Fe$_{4}$Al$_{13}$ in C2/m was studied in r2SCAN, where its states at the Fermi level per eV per atom of its element (Fe 3d) equals 0.65 and its states at the Fermi level per eV per atom of its element (Al 3p) equals 0.12.
Within r2SCAN, Pd$_{3}$Cu$_{4}$Au in P4/mmm is found to have a states at the Fermi level per eV per atom of its element (Pd 4d) of 0.20, a states at the Fermi level per eV per atom of its element (Cu 3d) of 0.14 and a states at the Fermi level per eV per atom of its element (Au 5d) of 0.052.
Pd$_{5}$ZnS in P4/mmm was studied in r2SCAN, where its states at the Fermi level per eV per atom of its element (Pd 4d) equals 0.28, its states at the Fermi level per eV per atom of its element (Zn 3d) equals 0.003 and its states at the Fermi level per eV per atom of its element (S 3p) equals 0.45.
Within r2SCAN, Hf$_{5}$TaRh$_{4}$ in P4/mmm is found to have a states at the Fermi level per eV per atom of its element (Hf 5d) of 0.58, a states at the Fermi level per eV per atom of its element (Ta 5d) of 0.95 and a states at the Fermi level per eV per atom of its element (Rh 4d) of 0.45.
Within r2SCAN, Mn$_{17}$Fe$_{12}$ in I$\bar{4}$3m is found to have a states at the Fermi level per eV per atom of its element (Mn 3d) of 0.41 and a states at the Fermi level per eV per atom of its element (Fe 3d) of 0.49.
ZrMnGa$_{5}$ in P4/mmm was studied in r2SCAN, where its states at the Fermi level per eV per atom of its element (Zr 4d) equals 0.48, its states at the Fermi level per eV per atom of its element (Mn 3d) equals 0.57, its states at the Fermi level per eV per atom of its element (Ga 4s) equals 0.028 and its states at the Fermi level per eV per atom of its element (Ga 4p) equals 0.13.
Rb$_{2}$MgU$_{2}$S$_{6}$ in C2/m was studied in r2SCAN+rVV10, where its states at the Fermi level per eV per atom of its element (U 6d) equals 0.050, its states at the Fermi level per eV per atom of its element (U 5f) equals 0.91 and its states at the Fermi level per eV per atom of its element (S 3p) equals 0.035.
Within r2SCAN, La$_{4}$Mg$_{3}$Ni in P4/mmm is found to have a states at the Fermi level per eV per atom of its element (La 5d) of 1.04, a states at the Fermi level per eV per atom of its element (La 4f) of 0.10 and a states at the Fermi level per eV per atom of its element (Ni 3d) of 0.48.